At the r²SCAN level, an O atom (bonded to 1 In and 3 Zn; 2.76 Å from the defect) at an O vacancy holding two H (charge +2; as one H on metal and a hydroxyl; the missing O was bonded to 2 In and 2 Zn; nearest metals Zn at 1.8 Å, Zn at 2.3 Å, In at 2.5 Å, In at 2.6 Å and Zn at 2.8 Å) in a-InZnO (In:Zn = 1:3) (remark: not checked against measurements; a learned potential made the glass; without the cell's charged background, about 0.2 eV higher per unit of positive charge; with the core hole its sign may differ) shows an initial-state O 1s binding-energy shift (relative to its element's mean in the defect-free film) of 0.71 eV and an initial-state O 1s binding-energy shift (relative to the same atom without the defect) of 0.12 eV.

At the HSE06 ΔSCF on r2SCAN+rVV10 geometries level, a C atom (in C4H12NO3Si; bonded to 2 H, O and N) of the adsorbed product of the step O-SiMe2(NMe2)* + O3 → O-SiMe2(NMeCH2-OOOH)* (earlier: SiMe2(NMe2)2 binds at O-H and loses NMe2 as HNMe2) on OH-terminated α-cristobalite SiO2(101) bearing 4.9 single Si–OH groups per square nanometer (coverage 0.61 per nm²) (remark: not checked against measurements; the product may have lower forms) shows a core-level C 1s binding-energy shift (relative to C bonded to 3 H and N in gaseous SiMe2(NMe2)2) of 2.42 eV.

At the ωB97M-V with measured sublimation enthalpies level, the reaction Ru(C6H6)(tmm)(g) + 4 O2(g) → Ru(s) + C6H6(g) + 4 CO2(g) + 3 H2(g) (tmm: trimethylenemethane) (remark: this method missed its lab check) shows a reaction enthalpy at 298 K of -18.55 eV.

At the ωB97X-D3(BJ) level, gaseous Ga(O2CH)2⁻ (singlet, rearranged, anion of: bis(formato)gallium) shows a shortest Ga-O distance of 2.074 Å.

At the HSE06 on r2SCAN geometries level, InGaZnO4 (space group R3m) doped with 3.1×10²¹ cm⁻³ Lu on 25% of the In sites (crystal with Ga and Zn in separate layers, periodic array of neutral dopants, at the undoped r2SCAN lattice, no spin-orbit coupling) (remark: not checked against measurements) shows a number of free carriers per dopant in the host's bands of 0.00, a calculated band gap of the undoped host of 2.996 eV and a calculated gap between the doped cell's filled and empty bands (at the sampled k-points) of 3.281 eV.

According to HSE06-D3(BJ)//r2SCAN+rVV10, the reaction SiH2Br2(g) → SiH2Br* + Br* (dissociative adsorption) at the two atoms of one dimer (bare Si and bare Si) on otherwise Cl-terminated Si(001)-(2×1) (2.36 nm² cell) (remark: its k-points omit Γ, so the gap may be too wide) has a calculated gap of the thin slab with its surface states (before the step) of 1.56 eV, a highest occupied level of the slab (before the step, relative to vacuum) of -6.31 eV, a lowest unoccupied level of the slab (before the step, relative to vacuum) of -4.75 eV, a calculated gap of the thin slab with its surface states (at the transition state) of 1.99 eV and a calculated gap of the thin slab with its surface states (with the products adsorbed) of 2.29 eV.

According to r2SCAN+rVV10, one Li atom on an ideal, vacancy-free GaSe ML membrane (freestanding) (remark: not checked against measurements) has a barrier to pass through the sheet from where it lands of 0.96 eV.

According to r2SCAN on HSE06 geometries, the Mg_Si defect in beta-N4Si3 (charge -1, spin 1/2, about Cs symmetry, nucleus: Si with 4 N at 1.72 to 1.74 Å, 1.74 Å from the atom with the most spin, mean of 2 alike) (remark: the isotropic part lacks core polarization) has an isotropic ²⁹Si hyperfine coupling a of 27.6 MHz and an axial ²⁹Si hyperfine coupling b (A∥ = a + 2b) of 0.32 MHz.

At the scalar-relativistic r2SCAN level, a neutral Rh atom interacting with a neutral Re atom in vacuum (lowest electronic state found, classical scattering by the repulsive part of the potential, by centre-of-mass energy) (remark: not checked against measurements) shows a momentum-transfer cross section (at 100 eV) of 4.79 Å², a momentum-transfer cross section (at 300 eV) of 3.28 Å², a momentum-transfer cross section (at 1000 eV) of 1.97 Å² and a momentum-transfer cross section (at 3000 eV) of 1.12 Å².

According to transition-state theory on r2SCAN+rVV10, the reaction O-H* + HfCp(OMe)3 → O-Hf(OMe)3* + CpH (HfCp(OMe)3 = (cyclopentadienyl)trimethoxohafnium) on amorphous HfO2 with 6.7 OH/nm² (1.19 nm² cell, gas at 10 Pa) (remark: this method missed its lab check on sticking probabilities; one patch of a glass that a learned potential made; with estimated vibrations) has a log10 of the net rate per site in s⁻¹, ignoring competing reactions (150 °C) of 0.0, a log10 of the net rate per site in s⁻¹, ignoring competing reactions (250 °C) of 2.6, a log10 of the net rate per site in s⁻¹, ignoring competing reactions (350 °C) of 3.9 and a log10 of the net rate per site in s⁻¹, ignoring competing reactions (450 °C) of 3.8.

According to r2SCAN+rVV10//rev-vdW-DF2, the cyclo[CH(SiH)CHCHCHCH](a) → Cp(a) + SiH(a) step on a Mo3Si(110) slab with Si termination (remark: not checked against measurements) has a reaction energy (each species adsorbed separately) of -0.20 eV.

According to rev-vdW-DF2, SiI4* on Si-terminated t-WSi2(112) (remark: a pose with a barely broken bond is lower; some starts fell apart, so it may be short-lived) has a zero-point energy change on adsorption of 0.01 eV, a net Bader charge on the adsorbate of -0.06 e, a work function change on adsorption (one adsorbate per 1.24 nm²) of -0.13 eV and a highest harmonic wavenumber of the adsorbate of 385 cm-1.

At the r²SCAN level, interstitial H at the C core of the Frank partial of vacancy type in CSi in P63mc, #186 (4H polytype, Burgers vector 1/4[0001], line along ⟨11-20⟩, fault plane (0001), lowest core structure found, one defect per 12.3 Å of line) (remark: this method missed its lab check in Si) shows a binding energy to the dislocation (positive if they attract, Fermi level at mid-gap, charge 0 at the core and +1 in the bulk) of 2.39 eV, a binding energy to the dislocation (positive if they attract, charge +1) of 2.26 eV and a binding energy to the dislocation (positive if they attract, charge 0) of 2.98 eV.

According to r2SCAN+rVV10, the reaction Ta(NMe2)5 → Ta(NMe2)4* + NMe2* (Ta(NMe2)5 = pentakis(dimethylamido)tantalum) on bare TiN(100) surface (1.16 nm² cell) (remark: this method missed its lab check on barriers; crowded by its periodic images) has an activation barrier (from the adsorbed state) of 1.30 eV and a transition-state energy (relative to the separated reactants) of -0.69 eV.

According to r2SCAN-D4//ωB97X-D3(BJ), the gas-phase dissociative ionization e⁻ + SnH2(vinyl) → SnH(vinyl) + H⁺ + 2 e⁻ (remark: not checked against measurements) has a thermochemical threshold energy at 0 K of 15.65 eV.

According to LC-ωPBE-D3(BJ)/SMD//B3LYP-D4, the aqueous oxidation of the Si-B bond of SiH2(OH)-BH3⁻ (a cluster model of boron-doped silicon) by peracetic acid (3 further explicit waters, etchant at 1 mol/L, one-step oxidation) (remark: this method missed its lab check; the change with temperature is unreliable) has a log10 of the Eyring rate per bond in s⁻¹ (80 °C, 1 mol/L of etchant) of -7.9.

At the RPBE//rev-vdW-DF2 level, AlH2 on the (111) surface of copper (remark: the same calculation in rev-vdW-DF2 missed its lab check; some starts fell apart, so it may be short-lived) shows a formation energy (against Al(s) and H2(g)) of 0.11 eV.

According to RPBE//rev-vdW-DF2, the splitting of surface-bound SiHOC(CH3)(CHC(CH3)(O)) into surface-bound acac and SiH fragments on the RhSi(011) slab terminated by silicon (structure type MnP, cell edges b < a < c) (acac: acetylacetonate) (remark: not checked against measurements) has a reaction energy (each species adsorbed separately) of 1.03 eV.

According to r²SCAN, a free-standing 0.49 nm diameter [111] nanowire of Ta in Im-3m (3 atoms per repeat) (remark: this method missed its lab check on elements' work functions; magnetic here, unlike the bulk, perhaps spuriously) has a work function of 4.03 eV.

At the rev-vdW-DF2 level, an adsorbed Si atom on IrAl(110) with mixed Al–Ir termination (2.0 Si atoms/nm², most stable site) shows a height of Si above the clean surface's top atoms of 1.69 Å, a distance from Si to the nearest Ir of 2.36 Å, a distance from Si to the nearest Al of 2.85 Å and a Bader charge of Si of 0.64 e.

At the PBE0-D3(BJ)/SMD//B3LYP-D4 level, the aqueous cleavage of the Si-N bond of Si(NH2)(OH)2-N(SiH3)2 (a cluster model of silicon nitride) by H3PO4 (3 further explicit waters, etchant at 1 mol/L, associative path) (remark: this method missed its lab check; probably overstates the barrier, as another protonated group would leave first; ωB97M-V's Si-N barriers are far below those from measured etch rates) shows a Gibbs energy barrier at 25 °C (largest rise from the reactants or any minimum reached first) of 39.4 kJ/mol and a log10 of the Eyring rate per bond in s⁻¹ (25 °C, 1 mol/L of etchant) of 5.9.

According to PBE0-D3(BJ)//ωB97X-D3(BJ), the gas-phase dissociative ionization e⁻ + SiF4(thf) → SiF3(thf)⁺ + F + 2 e⁻ (thf: tetrahydrofuran) (remark: not checked against measurements) has a thermochemical threshold energy at 0 K of 11.67 eV.

At the RPBE on rescaled r2SCAN geometries level, a free-standing 1.79 nm thick (110) film of W in Im-3m (8 atomic layers) shows a density of states at the Fermi level of 0.607 states/(eV atom).

At the LAK on r2SCAN geometries level, an O atom (bonded to 2 In, 1 Ga and 1 Zn; 4.00 Å from the defect) at interstitial H (charge -1; as H on metal; nearest metals Ga at 1.8 Å, In at 2.0 Å, Zn at 2.4 Å, In at 2.5 Å and Ga at 2.8 Å) in a-InGaZnO (In:Ga:Zn = 3:2:1) (remark: such values missed their lab check; a learned potential made the glass; usually not the lowest form at this charge; includes a lasting rearrangement of the glass) shows a quadrupole coupling C_Q of ¹⁷O of 1.93 MHz.

According to HSE06 on r2SCAN geometries, shear displacement of 1/6[11-2] across the (111) slip plane in AsIn in F-43m, #216 (in the glide set, under 3% tensile strain along the plane's normal, counting the work against that constant stress) (remark: not checked against measurements; the cell has little or no gap) has a unstable stacking fault energy (relaxed only along the normal) of 972 mJ/m² and a fault energy after the whole slip (relaxed only along the normal) of 27.4 mJ/m².

According to RPBE//rev-vdW-DF2, Rh(CO)3 on CO/Rh(111) at a precoverage of 4.0 CO/nm² (1.01 nm² cell) (remark: the same calculation in rev-vdW-DF2 missed its lab check on clean surfaces) has a formation energy (against Rh(s), CH4(g), H2O(g) and H2(g)) of 5.04 eV and a change in adsorption energy from the clean surface (positive if weaker) of 0.34 eV.

At the r2SCAN+rVV10 level, HfO2:Ce (Pca2₁, Ce on 3.12% of cation sites) (stress-free, one quasi-random Hf31CeO64 cell, lowest unconstrained path found for polarization reversal in 32 formula units) shows a volume per cation site (at the transition state) of 33.13 Å³ and a calculated band gap (at the transition state) of 2.5 eV.

According to transition-state theory on HSE06-D3(BJ)//r2SCAN+rVV10, the reaction MoCl5 → MoCl4* + Cl* at a full inhibitor layer of benzotriazole (bound by benzotriazole + OH* → C6H4N3* + H2O; 3.6 per nm²) on amorphous Al2O3 with 7.2 OH/nm² (1.11 nm² cell, gas at 10 Pa) (remark: not checked against measurements; a structure isn't fully relaxed; from a constrained structure, not a true saddle; one patch of a glass that a learned potential made; the slab has a lower form; the top may be a constrained point on the way into the layer; with estimated vibrations) has a log10 of the rate constant of the reaction from the adsorbed state in s⁻¹ (400 °C) of -17.0.

At the LAK on r2SCAN geometries level, an In atom (bonded to 6 O at 2.12 to 2.39 Å) in a-InGaO (In:Ga = 1:1) (defect-free, quenched sample 2) (remark: such values missed their lab check, which had only other elements; a learned potential made the glass; the sign means little, as η is near 1) shows a quadrupole coupling C_Q of ¹¹⁵In of 188 MHz.

According to optB88-vdW//rev-vdW-DF2, the reaction Co(iPr-amd)* → Co* + iPr-amd* on Al/Co-terminated CoAl(110) (iPr-amd: N,N'-diisopropylacetamidinate) (remark: the same calculation in rev-vdW-DF2 missed its lab check; the program warned about an electronic state) has an activation barrier from the adsorbed reactant of 0.45 eV.

At the GGA-PBEsol level, the ledge along [001] on the (110)-oriented surface of AlRu in Pm-3m, #221 (unreconstructed, one layer high, from the vicinal (430) surface with terraces 14.7 Å wide, second lowest-energy edge termination in PBEsol at midway chemical potentials, whose least coordinated atom is Ru with 8 neighbours, with 0.5 fewer Al atoms per period than the crystal and its terraces would have, mean over the Ru atoms with 10 neighbours within 3.09 Å) shows an outward displacement from the bulk site (normal to the vicinal surface) of -0.03 Å, a mean change in its bond lengths from the bulk of -0.1 % and a centre of its occupied d states (relative to the Fermi level) of -1.81 eV.

At the LAK on r2SCAN geometries level, a Ga atom (bonded to 5 O; 2.80 Å from the defect) at an O vacancy (charge +2; the missing O was bonded to 2 In, 1 Ga and 1 Zn; nearest metals In at 2.3 Å, Zn at 2.4 Å, In at 2.5 Å, Ga at 2.8 Å and Zn at 3.3 Å) in InGaZnO4 (amorphous) (remark: such values missed their lab check; a learned potential made the glass) shows a quadrupole coupling C_Q of ⁷¹Ga of 21.5 MHz.